Calculated properties

r²SCAN predicts that the (123) surface of Sc5Zr2Ta3Os10 (space group C2/m) has a work function of 4.40 eV.

HSE gives Ti$_2$SnO$_6$ (space group P$\bar{3}$1m) an enthalpy of formation of -2.64 eV/atom.